DFT results

[GW (G0W0 from HSE06)] NaScS2 (R-3m), +1.5% uniaxial strain along [11-20]: computed E_gap = 3.62 eV
[HSE06] Fe2CoNiGe8 (Immm, #71), (010) biaxial strain, ε = +0.8%: computed E_gap = 0.00 eV
[LDA] rock-salt ZnS (Fm-3m), -2.4% biaxial strain in the (001) plane: computed E_gap = 0.00 eV [experimental value: unstrained ZnS (phase not stated): band gap = 3.66 eV (300 K, direct)]
[HSEsol] beta-oxygen (O), (0001) biaxial strain, ε = -1%: computed E_gap = 4.15 eV
[HSE06] Zn3Mg2S4Se (I-4m2, #119): computed E_gap = 3.56 eV
[HSE06@PBE] Tl3AsS3 (R3m): computed E_gap = 1.28 eV
[HSE06+D3] C12H10Cl2ZnN2O4 (P-1, #2): computed E_gap = 3.66 eV
[PBEsol] ZrTiCo2 (Fm-3m, #225), (111) biaxial strain, ε = -1.6%: computed E_gap = 0.00 eV
[r2SCAN-L] Ag4Pt4Bi (I4/mmm, #139): computed E_gap = 0.00 eV
[PBEsol+DMFT] CoFe6 (R-3m, #166): computed E_gap = 0.00 eV
[PBEsol+SOC] MgNiO2 (Pmmm, #47): computed E_gap = 0.74 eV
[B3PW91] columbite calcium metaniobate: computed E_gap = 5.61 eV
[HSE06] ScZr5 (Cm), at 2 GPa: computed E_gap = 0.00 eV
[LDA] FePd4Au (Pmmm, #47), FM configuration: computed E_gap = 0.00 eV
[HSE06] Sc5SeS4 (Immm), -1.5% uniaxial strain along [100]: computed E_gap = 0.00 eV
[GW (G0W0 from HSE06)] POCl3 (Pmn2_1, #31), at 4.5 gigapascals: computed E_gap = 8.27 eV
[PBEsol+DMFT] Fe2Pd9Bi (P4/mmm, #123): computed E_gap = 0.00 eV
[AM05] Co3Ni (R-3m, #166), (0001) biaxial strain, ε = +3%: computed E_gap = 0.00 eV
[LDA] PdAg3 (P6_3/mmc, #194): computed E_gap = 0.00 eV
[PBE0] Ag2PbSiO4 (I-4, #82), at 8 gigapascals: computed E_gap = 3.22 eV
[evGW0@r2SCAN] Ga6Al2Se5S3 (P3m1, #156), at 2 gigapascals: computed E_gap = 1.76 eV
[evGW0@r2SCAN] C17H10FN3O2 (P-1, #2), at 4.5 gigapascals: computed E_gap = 3.92 eV
[vdW-DF2] Hf3Mn2Ag (P4/mmm, #123): computed E_gap = 0.00 eV
[B3LYP] Cd4S2SeTe (Pmm2, #25): computed E_gap = 1.60 eV
[HSE06] Cd7BeS7Se (R3m, #160): computed E_gap = 2.18 eV
[HSE06] RaAs2O6 (P-31m, #162): computed E_gap = 5.18 eV
[HLE17] CdAlSbSe (R3m, #160): computed E_gap = 1.22 eV
[HSE06] MnFe8Ni3 (Pmmm, #47), at 5 gigapascals: computed E_gap = 0.00 eV
[MVS] CoReS4 (Cmmm): computed E_gap = 0.00 eV
[HSEsol] Hg3Zn3Se4Te2 (P3m1, #156), uniaxial [0001] strain of -4.5%: computed E_gap = 0.49 eV
[HSE12s] YHf2Al4 (I4/mmm): computed E_gap = 0.00 eV
[PBEsol] TlCu2InCl6 (R-3), -2.25% uniaxial strain along [11-20], other dimensions held: computed E_gap = 1.24 eV